Simulation summary

- Fe5Ni6Al (space group Immm): PBEsol lowest optical phonon frequency at Γ (imaginary shown as negative) 139.8 1/cm
- Ba2CoZnO2S2 (space group P3m1, trigonal), using the Sr2CoZnO2S2 cell parameters: HSE06 (remark: doubtful: two programs disagree under PBEsol) mean Ba-site bond distance (CN = 3) 2.437 angstrom